DFT results

indium gallium oxide (amorphous, 1 In per 5 Ga), Ga atom (bonded to 5 O; to 4 O without the defect; 2.83 Å from the defect) at interstitial H (charge +1; as a hydroxyl; nearest metals Ga at 2.5 Å, Ga at 2.6 Å, In at 2.8 Å, Ga at 2.8 Å and Ga at 2.8 Å) by r2SCAN meta-GGA (remark: not checked against measurements; a learned potential made the glass; includes a lasting rearrangement of the glass; without the cell's charged background, about 0.2 eV higher per unit of positive charge; with the core hole its sign may differ) => initial-state Ga 1s binding-energy shift (relative to its element's mean in the defect-free film) 0.45 eV, initial-state Ga 1s binding-energy shift (relative to the same atom without the defect) 0.08 eV
amorphous Ga-Zn oxide (Ga:Zn = 2:1), Ga atom (bonded to 4 O; 2.13 Å from the defect) at an O vacancy holding one H (charge +1; as H on metal; the missing O was bonded to 2 Ga and 1 Zn; nearest metals Ga at 1.6 Å, Zn at 1.9 Å, Ga at 2.1 Å, Zn at 3.4 Å and Zn at 3.7 Å) by r2SCAN meta-GGA (remark: not checked against measurements; a learned potential made the glass; without the cell's charged background, about 0.2 eV higher per unit of positive charge; with the core hole its sign may differ) => initial-state Ga 1s binding-energy shift (relative to its element's mean in the defect-free film) -0.22 eV, initial-state Ga 1s binding-energy shift (relative to the same atom without the defect) 0.08 eV
non-crystalline In–Ga–Zn oxide with [In]:[Ga]:[Zn] = 1:4:1, Ga atom (neighbours O at 1.90, 1.90, 1.90 and 2.14 Å; H at 1.68 Å; nearest metal Zn at 2.85 Å; 1.68 Å from the defect) at interstitial H (charge -1; as H on metal; nearest metals Ga at 1.7 Å, Zn at 1.9 Å, Zn at 2.6 Å, Ga at 3.1 Å and Ga at 3.3 Å) by r2SCAN meta-GGA (remark: not checked against measurements; a learned potential made the glass; usually not the lowest form at this charge; without the cell's charged background, about 0.2 eV higher per unit of positive charge; with the core hole its sign may differ) => initial-state Ga 1s binding-energy shift (relative to its element's mean in the defect-free film) 0.17 eV, initial-state Ga 1s binding-energy shift (relative to the same atom without the defect) -0.18 eV
non-crystalline In–Ga–Zn oxide with [In]:[Ga]:[Zn] = 2:3:1, Ga atom (bonded to 4 O; 3.66 Å from the defect) at interstitial H (charge -1; as H on metal; nearest metals Ga at 1.5 Å, Ga at 2.5 Å, Ga at 2.7 Å, In at 2.9 Å and In at 3.2 Å) by r2SCAN meta-GGA (remark: not checked against measurements; a learned potential made the glass; usually not the lowest form at this charge; without the cell's charged background, about 0.2 eV higher per unit of positive charge; with the core hole its sign may differ) => initial-state Ga 1s binding-energy shift (relative to its element's mean in the defect-free film) -0.29 eV, initial-state Ga 1s binding-energy shift (relative to the same atom without the defect) -0.15 eV
gallium zinc oxide (amorphous, 5 Ga per 1 Zn), Ga atom (bonded to 5 O; to 4 O without the defect; 3.93 Å from the defect) at an O vacancy (charge +2; the missing O was bonded to 3 Ga; nearest metals Ga at 1.8 Å, Ga at 1.9 Å, Ga at 2.6 Å, Ga at 3.2 Å and Ga at 3.3 Å) by r2SCAN meta-GGA (remark: not checked against measurements; a learned potential made the glass; includes a lasting rearrangement of the glass; without the cell's charged background, about 0.2 eV higher per unit of positive charge; with the core hole its sign may differ) => initial-state Ga 1s binding-energy shift (relative to its element's mean in the defect-free film) 0.29 eV, initial-state Ga 1s binding-energy shift (relative to the same atom without the defect) 0.32 eV
Ga2O3 in the amorphous state, Ga atom (bonded to 4 O; 3.32 Å from the defect) at an O vacancy holding one H (charge -1; as H on metal; the missing O was bonded to 3 Ga; nearest metals Ga at 1.9 Å, Ga at 1.9 Å, Ga at 2.0 Å, Ga at 2.6 Å and Ga at 3.2 Å) by r2SCAN meta-GGA (remark: not checked against measurements; a learned potential made the glass; metals trap two of the electrons; without the cell's charged background, about 0.2 eV higher per unit of positive charge; with the core hole its sign may differ) => initial-state Ga 1s binding-energy shift (relative to its element's mean in the defect-free film) -0.26 eV, initial-state Ga 1s binding-energy shift (relative to the same atom without the defect) -0.48 eV
indium gallium oxide (amorphous, 1 In per 2 Ga), Ga atom (bonded to 4 O; to 5 O without the defect; 2.22 Å from the defect) at an O vacancy (charge +2; the missing O was bonded to 2 In and 1 Ga; nearest metals Ga at 2.2 Å, In at 2.5 Å, Ga at 2.5 Å, In at 2.9 Å and In at 3.5 Å) by r2SCAN meta-GGA (remark: not checked against measurements; a learned potential made the glass; without the cell's charged background, about 0.2 eV higher per unit of positive charge; with the core hole its sign may differ) => initial-state Ga 1s binding-energy shift (relative to its element's mean in the defect-free film) -0.10 eV, initial-state Ga 1s binding-energy shift (relative to the same atom without the defect) 0.18 eV
amorphous In-Ga oxide (In:Ga = 1:1), Ga atom (bonded to 5 O; 3.22 Å from the defect) at interstitial H (charge +1; as a hydroxyl; nearest metals Ga at 2.5 Å, In at 2.6 Å, Ga at 2.6 Å, Ga at 2.7 Å and In at 2.8 Å) by r2SCAN meta-GGA (remark: not checked against measurements; a learned potential made the glass; includes a lasting rearrangement of the glass; without the cell's charged background, about 0.2 eV higher per unit of positive charge; with the core hole its sign may differ) => initial-state Ga 1s binding-energy shift (relative to its element's mean in the defect-free film) -0.09 eV, initial-state Ga 1s binding-energy shift (relative to the same atom without the defect) 0.14 eV
non-crystalline In–Ga–Zn oxide with [In]:[Ga]:[Zn] = 1:2:1, Ga atom (neighbours O at 1.85, 1.87, 1.88, 2.08 and 2.14 Å; nearest metal In at 2.99 Å), no defects, quench #7 by r2SCAN meta-GGA (remark: not checked against measurements; a learned potential made the glass) => initial-state Ga 1s binding-energy shift (relative to its element's mean in the defect-free film) 0.10 eV